ScRh2Si (Pnma) | PBE | density ρ: 7.47 g/cc | ΔE vs. competing phases: -29 meV atom⁻¹ | cohesive energy E$_{c}$: 6.04 eV atom⁻¹ | total DOS at the Fermi energy: 0.52 per eV per atom
K3CrF6 (Fm-3m) | r2SCAN+U | maximum local magnetic moment: 2.40 μB | saturation magnetisation μ_0M_s: 0.21 T | energy gain of the FM state over the most stable alternative spin configuration: 0.0 meV per magnetic atom
K$_{4}$CrAgP$_{2}$ (Pmma) | r2SCAN+rVV10 | maximum local magnetic moment: 3.61 μB | saturation magnetisation μ_0M_s: 0.00 T | energy gain of the FM state over the most stable alternative spin configuration: -143 meV per magnetic atom
Ag$_{2}$MnTe$_{2}$ (Cc) | r²SCAN | maximum local magnetic moment: 4.28 μB | saturation magnetisation μ_0M_s: 0.00 T | energy gain of the FM state over the most stable alternative spin configuration: -84.4 meV per magnetic atom
RhTeI (P3m1) | evGW0 | computed bandgap: 1.29 eV
Ra$_{2}$SnBr$_{3}$Cl$_{3}$ (Pnma) | HSEsol | computed direct gap E$_{g}$^dir: 4.51 eV | density ρ: 5.43 g/cc | ΔE vs. competing phases: 19 meV atom⁻¹
LaHCl$_{2}$ (P6$_{3}$/mmc) | rev-vdW-DF2 | sliding barrier ΔE$_{slide}$: 1.21 meV/Å^2
Lu$_{6}$Co$_{6}$Ni$_{16}$Al (Fm$\bar{3}$m) | PBEsol | formation energy from the elements: -0.34 eV atom⁻¹
ZrFeH6 (F-43m) | r²SCAN | magnetic moment: 0.00 μ_B/atom
MnBeSi (P4/nmm) | r2SCAN+rVV10 | density ρ: 4.60 g/cc | ΔE vs. competing phases: 176 meV atom⁻¹ | cohesive energy E$_{c}$: 4.18 eV atom⁻¹ | total DOS at the Fermi energy: 0.22 per eV per atom
cubic HoCu4Pb (F-43m) | r²SCAN | mean atomic volume: 16.1 Å^3/atom
Pd$_{2}$AgAs (P4/mmm) | r²SCAN | density ρ: 10.27 g/cc | cohesive energy E$_{c}$: 3.65 eV atom⁻¹ | total DOS at the Fermi energy: 0.339 per eV per atom
HfN (hafnium nitride) (P6$_{3}$/mmc) | r²SCAN | B$_{0}$: 273 GPa; vs experiment: HfN (rock salt, Fm-3m): bulk modulus 306 GPa
NaCuFe$_{2}$Se$_{4}$ (P2$_{1}$) | r²SCAN | density ρ: 4.55 g/cc | cohesive energy E$_{c}$: 3.59 eV atom⁻¹
Ce$_{2}$AsO$_{2}$ (P$\bar{3}$m1) | r²SCAN | B$_{0}$: 113 GPa
CsCrF5 (Pnma) | r2SCAN+rVV10 | modulus of elasticity in shear: 13 GPa | modulus of elasticity in tension: 33 GPa